According to r2SCAN+SOC, Ag6IrSc (space group Fm-3m) (remark: doubtful) has a density of states within about 0.2 eV of the Fermi energy of 0.481 states/eV per atom.
According to OFR2, In3Sb2 (space group P-3m1) has a density of states within about 0.2 eV of the Fermi energy of 0.359 states/eV per atom.
According to SOGGA, ZnIr2Zr (space group Fm-3m) has a density of states within about 0.2 eV of the Fermi energy of 0.117 states/eV per atom, a polarization-averaged intraband plasma energy of 2.158 eV and a ρ × λ (directional average) of 68.31 10⁻¹⁶ Ω m².
According to HISS, hexagonal Pd2Ge (space group P-62m) (+1% biaxial strain in the (0001) plane) has a density of states within about 0.2 eV of the Fermi energy of 0.174 states/eV per atom, an E_strain of 1.657 meV per atom and a ⟨σ_∥⟩ (tension positive) of 1.620 GPa.